Calculated properties

We ran DFT-PBEsol on monoclinic TaCrN$_{2}$ (space group #8) (remark: not the ground state) and found that its mean distance between the tantalum site and the 5 closest atoms is 2.070 Å.
When monoclinic Nb$_{5}$TaC$_{5}$ (space group #8) is calculated with DFT-PBE, the mean distance between the tantalum site and the 5 closest atoms is 2.200 Å.